DFT results

| Crystal | Symmetry | System | Theory | Remark | Al 2p binding-energy shift from the defect-free crystal in the initial-state approximation (average of 2 atoms 2.7 Å from the defect center) [eV] | Al 2p binding-energy shift from the defect-free crystal in the initial-state approximation (average of 2 atoms 2.9 Å from the defect center) [eV] | Al 2p binding-energy shift from the defect-free crystal in the initial-state approximation (average of 2 atoms 3.4 Å from the defect center) [eV] | Al 2p XPS binding energy shift from the pristine host (initial-state approximation, one atom 3.7 Å away from the defect center) [eV] |
|---|---|---|---|---|---|---|---|---|
| wurtzite AlN | P63mc | Ge on Al's site next to Ti on Al's site, charge -2 | r2SCAN | such values missed their lab check, which had only other elements | -0.98 | -1.09 | -0.66 | -1.06 |